Computed values

Crystal	Symmetry	System	Method	Remark	²⁷Al nuclear quadrupole coupling constant (NQCC) [MHz]	EFG asymmetry parameter η	N↑ − N↓ in the atom's Voronoi cell [electrons]	net s-electron spin within the atom's projector augmented-wave sphere [electrons]	p contribution to the site's PAW-sphere spin magnetisation [electrons]	Integrated d spin density inside the atomic PAW sphere [electrons]
wurtzite AlN	P63mc	O on N's site next to O on N's site, charge +1, spin 1/2, about Cs symmetry, nucleus: Al with 4 N at 1.88 to 1.90 Å, 3.12 Å from the atom with the most spin	HSE06 hybrid DFT	this charge is never the stable one	1.54	0.31	0.010	0.003	0.003	0.001